At the SG4 level, Au substituting for Pt (next to 3 Pt and 9 Rh) in Rh7Pt5 (C2/m) (20% Au) shows a DOS near EF (about ±0.4 eV) of 1.558 states/eV per atom.